Simulation summary

- rhombohedral InAlS3 (R-3): DFT (LDA) (remark: doubtful: it includes the strain energy of another functional's geometry) formation energy per atom -0.93 eV atom⁻¹
- monoclinic Sc2In2AlGaN6 (Cm): DFT (LDA) (remark: doubtful: it includes the strain energy of another functional's geometry) formation energy per atom -1.09 eV atom⁻¹
- Ta2CN (P3m1): DFT-PBEsol formation energy per atom -0.40 eV atom⁻¹
- thortveitite-type Cd2As2O7 (C2/m): PBE+D3 (remark: doubtful: it includes the strain energy of another functional's geometry) formation energy per atom -1.21 eV atom⁻¹